Calculated properties

Compound  Space group  Case  Functional  Remark  Result
Zn2CdS3  Cc  -  r2SCAN+D3(BJ)-ATM  -  ⟨ε_∞⟩ 5.482; orientationally averaged refractive index in the long-wavelength limit 2.341
NaCdPTe4  I-4  -  DFT-PBEsol  doubtful  ⟨ε_∞⟩ 7.419; orientationally averaged refractive index in the long-wavelength limit 2.724
InSc2YN4  Pmm2  -  DFT-PBEsol  doubtful  ⟨ε_∞⟩ 10.80; orientationally averaged refractive index in the long-wavelength limit 3.286
Ba2NF  R-3m  +2.4% (0001) biaxial strain  DFT-PBEsol  doubtful  ⟨ε_∞⟩ 5.413; orientationally averaged refractive index in the long-wavelength limit 2.326
RhAlF6  R-3  -  DFT (LDA)  -  ⟨ε_∞⟩ 3.024; orientationally averaged refractive index in the long-wavelength limit 1.739; signed birefringence (n_ε − n_ω) 0.073
Zn5CaTe6  P3m1  -  DFT-r2SCAN  -  ⟨ε_∞⟩ 7.117; orientationally averaged refractive index in the long-wavelength limit 2.668
AgK2SbO4  I-4  (001)-plane biaxial strain: +2%, cell clamped out of plane  DFT-r2SCAN  -  ⟨ε_∞⟩ 3.248; orientationally averaged refractive index in the long-wavelength limit 1.802
NaAgF4  I4/mcm  -  r2SCAN+D3(BJ)  -  ⟨ε_∞⟩ 2.716; orientationally averaged refractive index in the long-wavelength limit 1.648